Compound, System, Method, Remark, Result, lab value
4H-gallium monoselenide, "isolated sheet, 3-layer-thick film", DFT (LDA), -, electron affinity χ 4.51 eV, GaSe (phase not stated): electron affinity 3.35 eV
full-Heusler TiFe2Sn, -, DFT-PBEsol, doubtful, D(E) averaged from about 0.2 eV below to about 0.2 eV above EF 0.136 states/eV per atom, -